compound & symmetry & case & functional & remark & mean electron mass [electron masses] & lab value \\
\hline
C$_8$H$_8$Br$_4$ & P2$_1$/c & - & rVV10 & doubtful & 2.24 & - \\
Si$_{20}$H$_{46}$N$_2$O$_2$Zn$_2$ & P$\bar{1}$ & - & rVV10 & - & 1.21 & - \\
C2H6S2 & P212121 & - & HSE06+D3(BJ) & - & 1.46 & - \\
silver dicyanamide & Cmcm & - & TASK & - & 0.48 & - \\
orthorhombic lanthanum tantalate & - & - & DFT (PBEsol) & - & 1.47 & - \\
C$_6$H$_{16}$O$_{14}$ & P$\bar{1}$ & (001) biaxial strain, ε = -1.5% & HSE06+D3(BJ) & - & 0.67 & - \\
In$_2$PbZrO$_6$ & R3 & - & BLYP & - & 1.00 & - \\
KScSe$_2$ & P3m1 & - & hybrid DFT (HSE06) & doubtful & 0.86 & - \\
face-centered cubic argon & - & external pressure of 1.5 GPa & vdW-DF3-opt2 & - & 0.50 & Ar (solid, Fm-3m) at ambient pressure: electron mass 0.45 m_e (from Wannier series of methyl iodide impurity, impurity absorption spectra) \\
SiIBr$_2$ & C2/m & - & HSE06+D3 & - & 0.89 & - \\
Bi$_2$Si$_3$O$_9$ & P6$_3$/m & (10$\bar{1}$0) biaxial strain, ε = -0.75% & DFT (PBEsol) & - & 0.85 & - \\
Mg$_2$Hg$_2$S$_3$Se & R3m & - & DFT (r2SCAN) & - & 0.12 & - \\
Li$_2$GeBr$_4$ & I4/mmm & - & SCAN & - & 0.17 & - \\
La$_2$ScGaO$_6$ & C2/m & same cell size and shape as La$_2$ScAlO$_6$ & DFT (r2SCAN) & - & 0.95 & - \\
RbYO2 & R-3m & - & DFT (LDA) & - & 0.55 & - \\
silver dimolybdate & P$\bar{1}$ & (100) biaxial strain, ε = -1% & hybrid DFT (HSE06) & - & 3.52 & - \\